Computed values

With LAK on r²SCAN geometries, we obtain for a Zn atom (bonded to 4 O at 1.89 to 2.10 Å) in amorphous InGaZnO4 of low density (4.75 g/cm³) (defect-free, quenched sample 5) (remark: such values missed their lab check; a learned potential made the glass) a ⁶⁷Zn NMR quadrupolar coupling parameter C_Q of -26.3 MHz.